Computed values

Tl2VHCl6 [P21/c] by r2SCAN+U+rVV10 => effective mass of electrons in the [101] direction 2.3 m0, effective mass of electrons along the crystallographic b axis 42 m0, electron effective mass along an axis tilted 19 degrees from [10−1] 50 m0
TlNpCl5 [C2/c] by r2SCAN+U => average partial charge on thallium by Bader partitioning 0.82 e, average partial charge on neptunium by Bader partitioning 2.35 e, average partial charge on chlorine by Bader partitioning -0.63 e
AgAl7 [R-3m] by r2SCAN => Fermi-level DOS projected onto Ag 4d orbitals (per eV per Ag atom) 0.055, Fermi-level DOS projected onto Al 3p orbitals (per eV per Al atom) 0.24
Cs2VAs2 [Ibam] by r2SCAN+rVV10 => mh* along c 0.088 m0